DFT results

formula  system  method  remark  Gibbs energy of the sixth transition state relative to the separated reactants (H transfer, 25 °C) [kJ/mol]
the aqueous cleavage of the Si-N bond of Si(OSiH3)2(NH2)-NHSiH3 (a cluster model of silicon oxynitride) by HF with H3PO4  3 further explicit waters, etchant at 1 mol/L, its parts already together, associative path  LC-ωPBE-D3(BJ)/SMD//B3LYP-D4  this method missed its lab check; in ωB97M-V/SMD it lies below a neighboring minimum, so is no barrier from that side  -50.5